cubic AlLaO$_{3}$ (Pm-3m) (+1.6% uniaxial strain along [111], other dimensions held) was studied in r²SCAN, where its mean nearest-neighbour distance equals 2.057 Å, its shortest bond length from Al to its first coordination sphere equals 1.902 Å and its maximum first-shell Al–neighbour separation r$_{max}$ equals 1.902 Å.
GeSi4C5 (P3m1) (on the lattice of SnSi4C5) was studied in GGA-PBE, where its mean nearest-neighbour distance equals 1.951 Å and its mean Ge-site bond distance (CN = 4) equals 2.003 Å.